a-In–Ga–Zn–O with cation ratio In:Ga:Zn = 3:2:1, O atom (bonded to 2 In and 1 Ga; 2.39 Å from the defect) at interstitial H (charge -1; as H on metal; nearest metals In at 1.8 Å, Ga at 1.9 Å, Ga at 2.3 Å, In at 2.6 Å and Ga at 3.7 Å) | LAK on r2SCAN geometries (remark: such values missed their lab check; a learned potential made the glass; usually not the lowest form at this charge; includes a lasting rearrangement of the glass) | C_Q (e²qQ/h) of ¹⁷O: 4.04 MHz
amorphous In-Ga-O with In:Ga = 2:1, O atom (bonded to 3 In; 2.70 Å from the defect) at interstitial H (charge -1; as a hydroxyl; nearest metals In at 2.6 Å, In at 2.8 Å, In at 2.8 Å, In at 2.8 Å and Ga at 2.8 Å) | LAK on r2SCAN geometries (remark: such values missed their lab check; a learned potential made the glass; metals trap two of the electrons, and in HSE06 such forms are almost never as stable as charge +1; includes a lasting rearrangement of the glass) | C_Q (e²qQ/h) of ¹⁷O: 5.12 MHz